DFT results

With PET-OMat-S (machine-learned potential), we obtain for tetragonal Co2La3N3Si2 [I4/mmm] (remark: without LO-TO splitting) a highest optical phonon frequency at Γ of 721 cm^-1.

With DFT (PBEsol), we obtain for monoclinic Ir2SnSr2 [C2/c] (remark: without LO-TO splitting) a highest optical phonon frequency at Γ of 200 cm^-1.

With MACE-MPA-0 (machine-learned potential), we obtain for tetragonal AgAlCd2O4 [I-42m] (remark: without LO-TO splitting) a highest optical phonon frequency at Γ of 651 cm^-1.

With PET-OMat-S (machine-learned potential), we obtain for hexagonal AuBa4Rh2Zn [P-6m2] (remark: without LO-TO splitting) a highest optical phonon frequency at Γ of 168 cm^-1.

With MACE-MPA-0 (machine-learned potential), we obtain for tetragonal B2La2N3Ni2Y [I4/mmm] (remark: without LO-TO splitting) a highest optical phonon frequency at Γ of 908 cm^-1.

With DFT (PBEsol), we obtain for monoclinic CaGe2Zn3 [C2/m] (remark: without LO-TO splitting) a highest optical phonon frequency at Γ of 238 cm^-1.

With PET-OMat-S (machine-learned potential), we obtain for orthorhombic CaMn2NP [Cmcm] (remark: without LO-TO splitting) a highest optical phonon frequency at Γ of 686 cm^-1.

Calculations on tetragonal Al5CoIr4 [P4/mmm] with DFT (PBEsol) (remark: without LO-TO splitting) yield a highest optical phonon frequency at Γ of 450 cm^-1.

With DFT (PBEsol), we obtain for orthorhombic C2SiTi [Pmc21] (remark: without LO-TO splitting) a highest optical phonon frequency at Γ of 837 cm^-1.

Calculations on Mg5Rh6Te [Cmmm] with DFT (PBEsol) (remark: without LO-TO splitting) yield a highest optical phonon frequency at Γ of 342 cm^-1.

Calculations on monoclinic BaCrCuTe3 [P21/m] with DFT (PBEsol) (remark: without LO-TO splitting) yield a highest optical phonon frequency at Γ of 226 cm^-1.

With DFT (PBEsol), we obtain for YZn2Ga2 [P4/nmm] (remark: without LO-TO splitting) a highest optical phonon frequency at Γ of 267 cm^-1.

Calculations on orthorhombic BaPtZn3 [Cmc21] with DFT (PBEsol) (remark: without LO-TO splitting) yield a highest optical phonon frequency at Γ of 193 cm^-1.

Calculations on CaAu2In2 [I4/mmm] with DFT (PBEsol) (remark: without LO-TO splitting) yield a highest optical phonon frequency at Γ of 157 cm^-1.

With PET-MAD-S 1.6 (machine-learned potential), we obtain for monoclinic Hf2SiZn [P21/m] (remark: without LO-TO splitting) a highest optical phonon frequency at Γ of 369 cm^-1.

With DFT (PBEsol), we obtain for Y4CoPd [C2/c] (remark: without LO-TO splitting) a highest optical phonon frequency at Γ of 187 cm^-1.